Computed values

monoclinic Ni6AuZn2 (space group C2/m) by r2SCAN → net magnetic moment 0.3 μB per atom
monoclinic Ba2Ag2F7 (space group C2/m) by r2SCAN → net magnetic moment 0.1 μB per atom
tetragonal Zr3Ni5 (space group P4/mmm) by r2SCAN → net magnetic moment 0.0 μB per atom
monoclinic Ca2AlVO5 (space group Cm) by r2SCAN+U → net magnetic moment 0.0 μB per atom
tetragonal Sc2V2Ge2C (space group I4/mmm) by r2SCAN → net magnetic moment 0.0 μB per atom
CaW2O2(PO4)2 (space group Fddd) by r2SCAN+U → net magnetic moment 0.0 μB per atom
MnAl2 (space group I41/amd) by r2SCAN → net magnetic moment 0.9 μB per atom
orthorhombic Rb2Cu2VTe4 (space group C222) by r2SCAN+rVV10 → net magnetic moment 0.1 μB per atom